* KPO2F2 (space group No. 62): r2SCAN shifted to the HSE06 gap static refractive index n(0) 1.44, high-frequency relative permittivity 2.09, refractive index at 589 nm 1.45, Δn (long-wavelength limit) 0.051, double refraction for 589 nm light 0.053, Abbe value 94